Calculated properties

Within RPBE ΔSCF on r2SCAN+rVV10 geometries, a Ni atom (bonded to 4 C, and to 3 Ru of the surface) of intact adsorbed NiCp2 on Ru(0001), with a quarter layer of O in hcp hollows (2×2) (coverage 0.99 per nm²) (remark: not checked against measurements; partly dissociated, with a bond stretched by over 18%; less sure for a transition metal in a compound) is found to have a work-function-corrected Ni 2p3/2 binding energy shift vs. Ni with 4 bonded C neighbours in Ni(CO)4 vapour (Φ of the adsorbate-free surface added) of -4.84 eV. A surface Ni atom (bonded to 4 Si, and to N of the adsorbate; 0.7 Å above the adsorbate-free surface's top heavy atom) beside intact adsorbed Ta(NtBu)(NEt2)3 on bare NiSi(010), in the setting Pnma, whose b is the shortest axis (coverage 0.44 per nm²) was studied in r2SCAN ΔSCF on r2SCAN+rVV10 geometries (remark: its lab check passed, but had no case like this; the thin slab distorts; the surface is metastable, as it has a lower form), where its ΔEB(Ni 2p3/2) relative to the substrate line equals -0.69 eV, its initial-state part of BE(Ni 2p3/2) − BE(substrate Ni 2p3/2) equals -0.62 eV and its screening component of the substrate-referenced nickel 2p3/2 binding-energy shift equals -0.07 eV.